Calculated properties

At the HSE06 level, Be on Ga's site next to Mg on Ga's site in wurtzite GaN (P63mc) (charge -1, spin 1/2, about C1 symmetry, nucleus: Ga with 4 N at 1.94 to 1.96 Å, 1.96 Å from the atom with the most spin) (remark: the isotropic part lacks core polarization) shows a principal ⁶⁹Ga hyperfine value (smallest in size) of -100 MHz, a principal ⁶⁹Ga hyperfine value (middle in size) of -102 MHz and a principal ⁶⁹Ga hyperfine value (largest in size) of -104 MHz.